compound & space group & method & remark & result \\
\hline
MnS & P6$_{3}$/mmc & r2SCAN+rVV10 & - & m$_{h}$* along the heaviest direction 0.61 m₀; energy separation to the next band at the valence band maximum 0.00 eV; closest approach in energy of the next band to the lowest conduction band in the vicinity of the CBM 0.18 eV; minimum energy spacing between the highest and second-highest valence bands near the band edge 0.00 eV \\
Na$_{3}$Ag$_{3}$P$_{2}$ & R-3m & r2SCAN+rVV10 & - & m$_{h}$* along the heaviest direction 1.38 m₀; energy separation to the next band at the valence band maximum 0.00 eV; closest approach in energy of the next band to the lowest conduction band in the vicinity of the CBM 1.03 eV; minimum energy spacing between the highest and second-highest valence bands near the band edge 0.00 eV; magnitude of the exchange splitting of the conduction band edge 0.00 eV; depth of the highest opposite-spin valence state below the valence band maximum 0.00 eV \\
alpha-NaOH & - & r2SCAN+rVV10 & - & m$_{h}$* along the heaviest direction 6.39 m₀; energy separation to the next band at the valence band maximum 0.21 eV; closest approach in energy of the next band to the lowest conduction band in the vicinity of the CBM 5.00 eV; minimum energy spacing between the highest and second-highest valence bands near the band edge 0.01 eV; average in-plane electron effective mass 0.48 m₀ \\
Na$_{2}$Pb$_{2}$O$_{3}$ & C2/c & r2SCAN & - & m$_{h}$* along the heaviest direction 6.20 m₀; energy separation to the next band at the valence band maximum 0.28 eV; closest approach in energy of the next band to the lowest conduction band in the vicinity of the CBM 0.54 eV; minimum energy spacing between the highest and second-highest valence bands near the band edge 0.09 eV; magnitude of the exchange splitting of the conduction band edge 0.00 eV; depth of the highest opposite-spin valence state below the valence band maximum 0.00 eV \\
InGa$_{2}$AsP$_{2}$ & Cm & r2SCAN+rVV10 & - & m$_{h}$* along the heaviest direction 1.40 m₀; energy separation to the next band at the valence band maximum 0.06 eV; closest approach in energy of the next band to the lowest conduction band in the vicinity of the CBM 0.83 eV; minimum energy spacing between the highest and second-highest valence bands near the band edge 0.03 eV; magnitude of the exchange splitting of the conduction band edge 0.00 eV; depth of the highest opposite-spin valence state below the valence band maximum 0.00 eV \\
CsMnSb & P4/nmm & r2SCAN+rVV10 & or more & m$_{h}$* along the heaviest direction 50 m₀ \\
Tl$_{2}$ZrS$_{3}$ & P2$_{1}$/m & r2SCAN & - & m$_{h}$* along the heaviest direction 1.25 m₀; energy separation to the next band at the valence band maximum 0.53 eV; closest approach in energy of the next band to the lowest conduction band in the vicinity of the CBM 0.15 eV; minimum energy spacing between the highest and second-highest valence bands near the band edge 0.42 eV; average effective mass of the heavier carrier 1.29 m₀ \\
half-Heusler YAuSn & F-43m & r2SCAN & - & m$_{h}$* along the heaviest direction 0.35 m₀; DOS effective mass m$_{d}$* for holes 1.22 m₀; energy separation to the next band at the valence band maximum 0.00 eV; minimum energy spacing between the highest and second-highest valence bands near the band edge 0.00 eV; complexity factor N$_{v}$*K* for electrons 6.7 \\
Hg2InSe3I & C2/m & r2SCAN+rVV10 & - & m$_{h}$* along the heaviest direction 2.75 m₀; energy separation to the next band at the valence band maximum 0.46 eV; closest approach in energy of the next band to the lowest conduction band in the vicinity of the CBM 1.18 eV; minimum energy spacing between the highest and second-highest valence bands near the band edge 0.01 eV; magnitude of the exchange splitting of the conduction band edge 0.00 eV; depth of the highest opposite-spin valence state below the valence band maximum 0.00 eV \\
BeIn$_{2}$O$_{4}$ & I4/mmm & a calculation of effective masses (r2SCAN on HSE06's structure, without spin-orbit coupling) & or more & m$_{h}$* along the heaviest direction 50 m₀ \\
AgAlO$_{2}$ & Pna2$_{1}$ & r2SCAN & - & m$_{h}$* along the heaviest direction 6.729 m₀; energy separation to the next band at the valence band maximum 0.00 eV \\
SrHgO2 & R-3m & r2SCAN+rVV10 & - & m$_{h}$* along the heaviest direction 2.72 m₀; energy separation to the next band at the valence band maximum 0.00 eV; closest approach in energy of the next band to the lowest conduction band in the vicinity of the CBM 3.58 eV; minimum energy spacing between the highest and second-highest valence bands near the band edge 0.00 eV; magnitude of the exchange splitting of the conduction band edge 0.00 eV; depth of the highest opposite-spin valence state below the valence band maximum 0.00 eV \\
Li$_{2}$SnGeS$_{4}$ & I-42m & r2SCAN+rVV10 & - & m$_{h}$* along the heaviest direction 0.85 m₀; energy separation to the next band at the valence band maximum 0.48 eV; closest approach in energy of the next band to the lowest conduction band in the vicinity of the CBM 0.36 eV; minimum energy spacing between the highest and second-highest valence bands near the band edge 0.34 eV \\
Lu$_{3}$Ag$_{2}$AuO$_{6}$ & C2/m & r2SCAN & - & m$_{h}$* along the heaviest direction 1.44 m₀; energy separation to the next band at the valence band maximum 0.63 eV; closest approach in energy of the next band to the lowest conduction band in the vicinity of the CBM 1.61 eV; minimum energy spacing between the highest and second-highest valence bands near the band edge 0.07 eV \\
SbSeI & Pnma & r2SCAN & - & m$_{h}$* along the heaviest direction 1.37 m₀; energy separation to the next band at the valence band maximum 0.09 eV; closest approach in energy of the next band to the lowest conduction band in the vicinity of the CBM 0.00 eV; minimum energy spacing between the highest and second-highest valence bands near the band edge 0.00 eV \\
Mg$_{2}$SnO$_{4}$ & R3m & r2SCAN & - & m$_{h}$* along the heaviest direction 5.57 m₀; energy separation to the next band at the valence band maximum 0.00 eV; closest approach in energy of the next band to the lowest conduction band in the vicinity of the CBM 3.15 eV; minimum energy spacing between the highest and second-highest valence bands near the band edge 0.00 eV \\
Sc$_{3}$Ni$_{2}$PtBi$_{3}$ & I-4m2 & r2SCAN+rVV10 & - & m$_{h}$* along the heaviest direction 0.38 m₀; energy separation to the next band at the valence band maximum 0.00 eV; closest approach in energy of the next band to the lowest conduction band in the vicinity of the CBM 0.16 eV; minimum energy spacing between the highest and second-highest valence bands near the band edge 0.00 eV; average effective mass of the heavier carrier 1.07 m₀; contrast in directionality between electrons and holes 2.8 \\
BaPb$_{2}$S$_{3}$ & C2/m & r2SCAN+rVV10 & - & m$_{h}$* along the heaviest direction 1.80 m₀; energy separation to the next band at the valence band maximum 0.63 eV; closest approach in energy of the next band to the lowest conduction band in the vicinity of the CBM 0.70 eV; minimum energy spacing between the highest and second-highest valence bands near the band edge 0.40 eV; magnitude of the exchange splitting of the conduction band edge 0.00 eV; depth of the highest opposite-spin valence state below the valence band maximum 0.00 eV \\
SrAgP & P6$_{3}$/mmc & r2SCAN+rVV10 & - & m$_{h}$* along the heaviest direction 0.908 m₀; energy separation to the next band at the valence band maximum 0.00 eV; limited conduction-band density-of-states mass 2.14 m₀ \\
Li8As2Te & Immm & r2SCAN & - & m$_{h}$* along the heaviest direction 7.27 m₀; energy separation to the next band at the valence band maximum 0.75 eV; closest approach in energy of the next band to the lowest conduction band in the vicinity of the CBM 0.93 eV; minimum energy spacing between the highest and second-highest valence bands near the band edge 0.00 eV; magnitude of the exchange splitting of the conduction band edge 0.00 eV; depth of the highest opposite-spin valence state below the valence band maximum 0.00 eV \\
CaTiN$_{2}$ & P4/nmm & a calculation of effective masses (r2SCAN on HSE06's structure, without spin-orbit coupling) & - & m$_{h}$* along the heaviest direction 1.77 m₀; energy separation to the next band at the valence band maximum 0.00 eV; closest approach in energy of the next band to the lowest conduction band in the vicinity of the CBM 1.67 eV; minimum energy spacing between the highest and second-highest valence bands near the band edge 0.00 eV; mean m* of the heavier charge carrier (r²SCAN) 0.59 m₀ \\
SrMn$_{2}$N$_{2}$ & I4/mmm & r2SCAN & - & m$_{h}$* along the heaviest direction 1.29 m₀; energy separation to the next band at the valence band maximum 0.14 eV; closest approach in energy of the next band to the lowest conduction band in the vicinity of the CBM 0.38 eV; minimum energy spacing between the highest and second-highest valence bands near the band edge 0.00 eV \\
CaThAs$_{2}$ & R-3m & r2SCAN+rVV10 & - & m$_{h}$* along the heaviest direction 0.76 m₀; energy separation to the next band at the valence band maximum 0.00 eV; closest approach in energy of the next band to the lowest conduction band in the vicinity of the CBM 1.80 eV; minimum energy spacing between the highest and second-highest valence bands near the band edge 0.00 eV; average effective mass of the heavier carrier 0.62 m₀; contrast in directionality between electrons and holes 1.3 \\
CrSiTe$_{3}$ & R-3 & r2SCAN+rVV10 & - & m$_{h}$* along the heaviest direction 12.03 m₀; energy separation to the next band at the valence band maximum 0.00 eV; closest approach in energy of the next band to the lowest conduction band in the vicinity of the CBM 0.44 eV; minimum energy spacing between the highest and second-highest valence bands near the band edge 0.00 eV \\
MgTiN$_{2}$ & Pmmn & a calculation of effective masses (r2SCAN on HSE06's structure, without spin-orbit coupling) & - & m$_{h}$* along the heaviest direction 2.00 m₀; energy separation to the next band at the valence band maximum 0.00 eV; closest approach in energy of the next band to the lowest conduction band in the vicinity of the CBM 0.36 eV; minimum energy spacing between the highest and second-highest valence bands near the band edge 0.00 eV \\
enargite (Cu$_{3}$AsS$_{4}$) & - & r2SCAN+rVV10 & - & m$_{h}$* along the heaviest direction 1.36 m₀; energy separation to the next band at the valence band maximum 0.05 eV; closest approach in energy of the next band to the lowest conduction band in the vicinity of the CBM 0.20 eV; minimum energy spacing between the highest and second-highest valence bands near the band edge 0.01 eV; average effective mass of the heavier carrier 0.93 m₀; contrast in directionality between electrons and holes 1.5 \\
Ac$_{2}$ZnGeO$_{6}$ & Fm-3m & r2SCAN & - & m$_{h}$* along the heaviest direction 1.17 m₀; energy separation to the next band at the valence band maximum 0.00 eV; closest approach in energy of the next band to the lowest conduction band in the vicinity of the CBM 0.77 eV; minimum energy spacing between the highest and second-highest valence bands near the band edge 0.00 eV \\
LiZn2InO4 & Pc & r2SCAN & - & m$_{h}$* along the heaviest direction 3.07 m₀; energy separation to the next band at the valence band maximum 0.01 eV; closest approach in energy of the next band to the lowest conduction band in the vicinity of the CBM 3.12 eV; minimum energy spacing between the highest and second-highest valence bands near the band edge 0.00 eV \\
ZnIn$_{2}$S$_{4}$ & P2$_{1}$/m & r2SCAN+rVV10 & - & m$_{h}$* along the heaviest direction 6.79 m₀; energy separation to the next band at the valence band maximum 0.23 eV; closest approach in energy of the next band to the lowest conduction band in the vicinity of the CBM 0.44 eV; minimum energy spacing between the highest and second-highest valence bands near the band edge 0.14 eV; average in-plane hole effective mass 4.40 m₀ \\
Zn$_{2}$GeSiAs$_{4}$ & P222$_{1}$ & r2SCAN+rVV10 & - & m$_{h}$* along the heaviest direction 0.38 m₀; energy separation to the next band at the valence band maximum 0.10 eV; closest approach in energy of the next band to the lowest conduction band in the vicinity of the CBM 0.00 eV; minimum energy spacing between the highest and second-highest valence bands near the band edge 0.03 eV \\
Zr$_{2}$CoIrBi$_{2}$ & I-42d & r2SCAN+rVV10 & - & m$_{h}$* along the heaviest direction 0.68 m₀; energy separation to the next band at the valence band maximum 0.14 eV; closest approach in energy of the next band to the lowest conduction band in the vicinity of the CBM 0.00 eV; minimum energy spacing between the highest and second-highest valence bands near the band edge 0.08 eV \\
Ag3TeI & Pmm2 & r2SCAN+rVV10 & - & m$_{h}$* along the heaviest direction 3.56 m₀; energy separation to the next band at the valence band maximum 0.83 eV; closest approach in energy of the next band to the lowest conduction band in the vicinity of the CBM 1.89 eV; minimum energy spacing between the highest and second-highest valence bands near the band edge 0.05 eV; average effective mass of the heavier carrier 0.59 m₀ \\